First-principles data

When Ag7Cu2 in No. 12 is calculated with PET-OMat-S (machine-learned potential), the E_form is 0.0 eV per atom.

We ran DFT-PBEsol on IrAsTe(010) surface in No. 29 (12.3 Å thick layer) and found that its ionisation energy is 5.0 eV.

When an arsenic-on-sulfur substitution (As_S) in potassium hydrosulfide in No. 63 (1 out of 8) is calculated with DFT (LDA) (remark: doubtful: it includes the strain energy of another functional's geometry), the energy of substitution is 3.1 eV.

We ran DFT-PBEsol on Hf4CN(010) surface in No. 65 (3.8 Å thick layer) and found that its specific surface energy is 2.3 J/m².